* Cs2LiAlF6 (space group P-3m1): TM E_form -3.30 eV/atom
* SnCoGe (space group F-43m): DFT-r2SCAN E_form 0.06 eV/atom
* GaAl2PAs2 (space group I-4m2, tetragonal): DFT-r2SCAN E_form -0.60 eV/atom
* InCu2SiS4 (space group I-42m, tetragonal): DFT-HSE06 (remark: doubtful: it includes the strain energy of another functional's geometry) E_form -0.51 eV/atom
* Pd5Sn7 (space group I4mm, tetragonal): DFT-PBEsol E_form -0.46 eV/atom
* LuZnPO (space group R-3m): DFT-PBEsol E_form -1.86 eV/atom
* ordered NaBa0.5Sr0.5Sb (space group P-4m2, tetragonal): PET-OMAD-S (machine-learned potential) E_form -0.78 eV/atom
* PdSnSe3 (space group C2/m): DFT (LDA) (remark: doubtful: it includes the strain energy of another functional's geometry) E_form -0.26 eV/atom
* ordered Ta0.5Nb0.5SiP (space group P4mm, tetragonal): BEEF-vdW E_form -0.62 eV/atom
* TiRuIrSn (space group I-4m2, tetragonal): LAK E_form -0.62 eV/atom
* Na2BiInSe4 (space group P2/m): r2SCAN+rVV10+SOC E_form -0.88 eV/atom
* Sr3ZnGa3Si2 (space group P-62m, hexagonal): DFT-PBEsol E_form -0.36 eV/atom
* ordered Sr0.5Ca0.5Cu (space group Fm-3m, cubic): DFT-HSE06 E_form 0.03 eV/atom
* Sr2Ga3Ge (space group Pmm2, orthorhombic): PET-OMat-S (machine-learned potential) E_form -0.52 eV/atom
* Ag2LaInSi (space group I4mm): DFT-PBEsol E_form -0.41 eV/atom
* Sr2PdAlGa2 (space group P-6m2, hexagonal): DFT-HSE06 E_form -0.55 eV/atom